compound, symmetry, system, method, remark, result
diffusion of the pair of substitutional Al and a vacancy on Si sites along the (114)[1-10] symmetric tilt grain boundary in C11b MoSi2, -, -, RPBE, not checked against measurements, segregation energy of the defect from the MoSi₂ lattice interior (negative = trapped at the boundary) -2.29 eV
Ti at a Σ = 13 (510)[001] symmetric tilt GB in face-centred cubic Al, -, solute coverage of one atom per 1.22 nm², DFT-r2SCAN, not checked against measurements; may depend on the cell's size, "E_seg^FS (substitutional site in bulk Al → as-cleaved surface site, negative = bound) 1.01 eV"
diffusion of the interstitial C along the (211) twin boundary in C11b WSi2, -, -, RPBE, not checked against measurements; some host atoms leave their sites in the lowest form, "migration barrier along [12̄0] 1.33 eV; migration barrier along [215̄] 1.33 eV; lowest activation energy for migration along the boundary minus that in the bulk 0.53 eV; migration barrier in the easiest direction minus the bulk's, plus the segregation energy -1.79 eV"
Al(CH3CH(CH2)CH3)3 adsorbed on Al/Sc-terminated Al3Sc(111) precovered with 2.0 (MeCp) per nm², -, slab cell with a surface area of 2.03 nm², r2SCAN+rVV10//rev-vdW-DF2, the same calculation in rev-vdW-DF2 missed its lab check on clean surfaces, adsorption energy (negative values indicate binding) -1.41 eV
As₂Se₃, "C2/m, no. 12", "Rh on the As site (Rh_As), 4i Wyckoff site, 6 Se neighbours, mean distance 2.68 Å, chemical potentials set to the elemental phases", r2SCAN+rVV10 with HSE06 band edges, not checked against measurements, midgap formation energy -1.09 eV; favoured charge state with the Fermi energy at the middle of the band gap 0.00 e
adsorbate-free Pt(111), -, "C atom (in C2H5; bonded to 3 H and C; one of 2 alike) of reacted GaEt3 (split into C2H5Ga (on Pt) and 2 × C2H5 (on Pt)), at a coverage of 0.94/nm²", PBEsol ΔSCF on r2SCAN+rVV10 geometries, "its lab check passed, but had no case like this; other products may be lower", "C 1s core-level binding energy (CLBE, Fermi-level reference, aligned to one measured peak) 283.65 eV"
amorphous In-Ga oxide (In:Ga = 3:1), -, "In atom (bonded to 6 O at 2.11 to 2.45 Å), defect-free, quenched sample 6", DFT-r2SCAN, "such values missed their lab check, which had only other elements; a learned potential made the glass", ¹¹⁵In quadrupole coupling C_Q (eQV_zz/h) 193 MHz; η_Q 0.38
single CuInP₂S₆-type layer of AgScP₂Se₆, -, "P up, relaxed from a polar starting geometry", r2SCAN+rVV10, not checked against measurements; it has no polar well, distance between the top and bottom atomic planes 3.51 Å; electrostatic potential step ΔV (upper minus lower vacuum) 0.002 V
Ge, -, "Bi-vacancy complex (Bi_Ge–V_Ge), global-minimum configuration found for each charge state", DFT-r2SCAN, the spin is unsure, charge-state transition level (-2/-1) referenced to the VBM 0.29 eV; linear pressure coefficient of ε(-1/-2) − E_VBM 5 meV/GPa; d[E_C − ε(-1/-2)]/dP 42 meV/GPa
gaseous Ta(vinyl)F4, -, name: tetrafluoro(vinyl)tantalum, G0W0@ωB97X-D3(BJ)//ωB97X-D3(BJ), not checked against measurements, "ionisation energy of occupied level 7, counted from the highest, degenerate levels grouped 15.8 eV; ionisation energy of occupied level 8, counted from the highest, degenerate levels grouped 16.2 eV; ionisation energy of occupied level 9, counted from the highest, degenerate levels grouped 16.7 eV; ionisation energy of occupied level 10, counted from the highest, degenerate levels grouped 16.9 eV; ionisation energy of occupied level 11, counted from the highest, degenerate levels grouped 17.1 eV; ionisation energy of occupied level 12, counted from the highest, degenerate levels grouped 17.2 eV"
a Si dangling bond (backed by three C) near the interface of nitrided SiO2 on the polar faces of 4H-SiC, -, "0.7 Å into the 4H-SiC from interface 1, the Si face, (0001), of 4H-SiC against nitrided SiO2, total charge 0, reaction: Si-H + HCl → Si-Cl + H2", RPBE, one path at one site in one model; the products have a lower arrangement; not checked against measurements, final-state energy E_FS measured from the neutral passivated site and gas-phase HCl at infinite separation 2.19 eV
reaction Al(N(CH3)2)2I* → Al(N(CH3)2)I* + N(CH3)2* on Al-terminated D023-ZrAl3(110), -, -, rev-vdW-DF2, this method puts whole depositions too far uphill, ΔE_rxn (species adsorbed separately) -0.39 eV